HCOOH/m-ZrO2(-111) (clean surface), coverage 0.75 per nm², reacted: split into CHO2 (on Zr) and H (on O), 1 O-H bond opened / HSE06-D3//r2SCAN+rVV10 (remark: other products may be lower) / reactive adsorption energy from the gas (negative if exothermic) -2.68 eV
gaseous MoCl(CO)5, name: pentacarbonylchloromolybdenum / ωB97X-D3(BJ) / Hirshfeld charge on the Mo atom 0.29 e / Hirshfeld charge on the Cl atom -0.31 e / least positive Hirshfeld charge on one carbonyl ligand -0.06 e / most positive Hirshfeld charge on one carbonyl ligand 0.02 e / Hirshfeld spin population on the Mo atom 0.60 / Hirshfeld spin population on the Cl atom 0.12
amorphous Si3N4 with 4.3 NH2 and 4.3 NH per nm², dichlorobis(cyclopentadienyl)hafnium adsorbed on a full inhibitor layer of acetic acid (bound by AcOH + NH2* → C2H3O2* + NH3; 4.3 per nm²), 1.16 nm² cell / transition-state theory on r2SCAN+rVV10 (remark: not checked against measurements; one patch of a glass that a learned potential made; the slab has a lower form; with estimated vibrations) / Arrhenius activation energy of molecular desorption (250 °C) 0.81 eV / log10 of the prefactor of molecular desorption in s⁻¹ (250 °C) 17.6 / log10 of the rate constant of molecular desorption in s⁻¹ (150 °C) 8.0 / log10 of the rate constant of molecular desorption in s⁻¹ (250 °C) 9.9 / log10 of the rate constant of molecular desorption in s⁻¹ (350 °C) 11.1
gas-phase reaction WCl5 + SiF(OH)(OSiH3)2 → W(OSiF(OSiH3)2)Cl4 + HCl, second reactant: a molecular model of a silanol beside a fluoride; surface modeled: silica / PW6B95-D3(BJ)//ωB97X-D3(BJ) (remark: not checked against measurements; strong spin-orbit coupling is left out) / activation enthalpy at 298 K (from separated reactants, doublet path) -15.5 kJ/mol
tetragonal ZrNiP2 (P4/nmm), r2SCAN-optimized geometry / r2SCAN + SOC / mean Fermi velocity 6.19 ×10⁵ m/s
Al adatom on Al-terminated L12 Al3Sc(210), ideal surface with the energetically preferred termination / PBEsol + transition-state theory with r2SCAN vibrations (remark: the same calculation in r2SCAN missed its lab check on pure metals' adatoms; this ideal face wouldn't be stable in equilibrium) / log10 of the defect's own diffusion coefficient in cm²/s at 300 °C (across [001]) -14.5
amorphous SiO2 with 4.1 OH per nm², MoF6 adsorbed on a full inhibitor layer of (dimethylamino)trimethylsilane (bound by SiMe3(NMe2) + H* → SiC3H9* + C2H7N; 2.8 per nm²), less one molecule per cell,, 1.45 nm² cell / optB88-vdW//r2SCAN+rVV10 (remark: not checked against measurements; one patch of a glass that a learned potential made; the slab has a lower form) / molecular adsorption energy (negative if bound) -0.52 eV
gallium zinc oxide (amorphous, 1 Ga per 2 Zn), O atom (neighbours Zn at 1.92 Å (which has 4 O), Zn at 1.97 Å (4 O), Zn at 1.97 Å (4 O); 2.54 Å from the defect) at interstitial H (charge 0; as H on metal; nearest metals Zn at 1.8 Å, Zn at 1.8 Å, Zn at 2.0 Å, Zn at 2.6 Å and Ga at 2.8 Å) / HSE06 on r2SCAN geometries (remark: a learned potential made the glass; the structure isn't a minimum in HSE06; this form is never the stable one in HSE06) / net s spin on the atom (in its PAW sphere) 0.004 electrons / net p spin on the atom (in its PAW sphere) 0.161 electrons
AlH(iPr-amd) adsorbed on Co(0001), iPr-amd: N,N'-diisopropylacetamidinate / rev-vdW-DF2 (remark: some starts fell apart, so it may be short-lived) / Al-H bond length within the adsorbate 1.59 Å
Si(100)-(2×1), with one OH and one H on each dimer, and every OH on the same side of the row, reaction O-H* + O-SiH2Cl* → (O)2SiH2* + HCl (later ligand exchange; following O-H* + SiH2Cl2 → O-SiH2Cl* + HCl; the grafted Si is bonded to one O of the surface), 1.18 nm² cell / transition-state theory on ωB97M-V//r2SCAN+rVV10 (remark: r2SCAN+rVV10 missed its lab check on barriers) / log10 of the rate constant of crossing the barrier in s⁻¹ (100 °C) -3.1 / log10 of the rate constant of crossing the barrier in s⁻¹ (200 °C) -0.1 / log10 of the rate constant of crossing the barrier in s⁻¹ (300 °C) 1.9 / log10 of the rate constant of crossing the barrier in s⁻¹ (400 °C) 3.2
indium zinc oxide (amorphous, 1 In per 1 Zn), In atom (neighbours O at 2.03, 2.12, 2.12, 2.35, 2.38 and 2.54 Å; nearest metal Zn at 3.15 Å; 4.85 Å from the defect) at an O vacancy (charge +1; the missing O was bonded to 4 In; nearest metals In at 1.9 Å, In at 2.2 Å, In at 2.7 Å, In at 2.7 Å and Zn at 3.1 Å) / r2SCAN (remark: not checked against measurements; a learned potential made the glass; it may ionize in a larger cell; this method's Ga and In couplings were 30 to 70% too small in two measured radicals; the isotropic part lacks core polarization; this form is never the stable one in HSE06) / isotropic ¹¹⁵In hyperfine coupling 74.2 MHz / principal ¹¹⁵In hyperfine value (smallest in size) 73.3 MHz / principal ¹¹⁵In hyperfine value (middle in size) 73.3 MHz / principal ¹¹⁵In hyperfine value (largest in size) 76.0 MHz
the gas-phase dissociative ionization e⁻ + WCl5(SMe2) → WCl4(SMe2)⁺ + Cl + 2 e⁻ / ωB97M-V//ωB97X-D3(BJ) (remark: not checked against measurements) / thermochemical threshold energy at 0 K 10.15 eV